1. a single Ge adatom on θ-TaN(0001), with a full layer of NH in the places of the next N: rev-vdW-DF2 (remark: an idealized termination) shortest adatom–N bond length at the global-minimum site 2.01 angstrom, height above the topmost atom of the clean surface at the most stable adsorption site 0.32 angstrom, Bader charge at the preferred adsorption site 1.07 e, adatom local spin magnetic moment, magnitude, by Hirshfeld analysis at the energetically most favorable site 0.00 μ_B
2. isolated W_ad on Cu(100) with a 1/4 ML N adlayer: r2SCAN+rVV10 (remark: the adatom is metastable, as it's lower once it enters or rearranges the surface; the added element's arrangement is assumed) shortest adatom–N bond length at the global-minimum site 1.77 angstrom, height above the topmost atom of the clean surface at the most stable adsorption site 1.58 angstrom, Bader charge at the preferred adsorption site 1.40 e, adatom local spin magnetic moment, magnitude, by Hirshfeld analysis at the energetically most favorable site 0.59 μ_B